Simulation summary

the reaction CH3CH2CH2* → CH3CHCH2* + H* on Si-terminated tetragonal MoSi2(112) | harmonic transition-state theory on optB88-vdW//rev-vdW-DF2 (remark: the same calculation in rev-vdW-DF2 missed its lab check on barriers; the barrier may be too low, as DFT didn't follow the whole path) | log10 of the forward rate constant in s⁻¹ (200 °C) -3.8 | log10 of the forward rate constant in s⁻¹ (300 °C) -0.7 | log10 of the forward rate constant in s⁻¹ (400 °C) 1.4 | log10 of the backward rate constant in s⁻¹ (300 °C, per site at unit coverages) 1.4
SiI3OC(CH3)(CHC(CH3)(O))* → acac* + SiI3* on the Si-terminated IrSi(011) surface (b < a < c), acac: acetylacetonate | r²SCAN+rVV10//rev-vdW-DF2 (remark: the same calculation in rev-vdW-DF2 missed its lab check; a lower, chelated state may have been missed; only an estimate, as no saddle converged; further bonds break past the saddle) | activation barrier from the adsorbed reactant 1.00 eV
ZrO2 (polar orthorhombic Pca2₁) doped with Ga on 12.5% of the cation sublattice and charge-balanced by vacancies on 3.12% of O sites, (001) film at 0% biaxial strain, one quasi-random Zr28Ga4O62 cell, single domain, axis 1 the long one and 3 along the polarization as counted from fluorite | r²SCAN+rVV10 (remark: the polar phase is strongly distorted) | clamped-ion piezoelectric constant e33 0.40 C/m² | internal-strain part of the piezoelectric constant e33 -1.62 C/m² | clamped-ion elastic constant C33 431 GPa
reaction AlH(Cp)* → AlH* + (Cp)* on Al/Rh-terminated RhAl(110) | rev-vdW-DF2 (remark: this method puts whole depositions too far uphill) | reaction energy (each species adsorbed separately) 0.07 eV